Within HSEsol, triclinic MgIn7La4Pt2Li2 (P1, #1) (remark: doubtful: it includes the strain energy of another functional's geometry) is found to have a ΔH_mix relative to Mg4La2PtLi (Amm2) and In4La2PtLi (Amm2) of -10.80 meV per atom.

triclinic Mg2In2La2PtLi (P1, #1) was studied in HSE (remark: doubtful: it includes the strain energy of another functional's geometry), where its ΔH_mix relative to Mg4La2PtLi (Amm2) and In4La2PtLi (Amm2) equals -47.60 meV per atom.